Calculated properties

Task: estimate the PBEsol ΔSCF on r²SCAN+rVV10 geometries result for a surface Cu atom (bonded to 9 Cu, and to W of the adsorbate; 0.1 Å below the adsorbate-free surface's top heavy atom; one of 2 alike) beside the adsorbed product of the step W(CO)5* → W(CO)4* + CO* (earlier: W(CO)6 dissociates at its bond to CO) on bare Cu(111) (coverage 1.14 per nm²) (remark: its lab check passed, but had no case like this; the product may have lower forms).
Answer: Cu 2p3/2 core-level binding energy relative to EF (calibrated against one experimental peak) 932.72 eV and binding energy offset of the copper 2p3/2 photoemission peak from the substrate's own peak -0.09 eV